Computed values

## clean CoSi2(111) surface with Si–Co–Si trilayer termination, surface Co atom (bonded to 7 Si, and to N of the adsorbate; 0.6 Å below the adsorbate-free surface's top heavy atom) beside intact adsorbed N2O, θ = 0.91 nm⁻²
RPBE ΔSCF on r²SCAN+rVV10 geometries results
remark: its lab check passed, but had no case like this; at best metastable, as a reacted form is lower
core-level Co 2p3/2 binding-energy shift (relative to the substrate's own line): 0.05 eV

## bare Co(0001), surface Co atom (bonded to 9 Co, and to Cl and Mo of the adsorbate; 0.2 Å above the adsorbate-free surface's top heavy atom) beside reacted MoOCl4 (split into Cl2MoO (on Co) and 2 × Cl (on Co)), coverage 1.19 per nm²
RPBE ΔSCF on r²SCAN+rVV10 geometries results
remark: its lab check passed, but had no case like this; other products may be lower; about the mean of a spin-split line
core-level Co 2p3/2 binding-energy shift (relative to the substrate's own line): -0.14 eV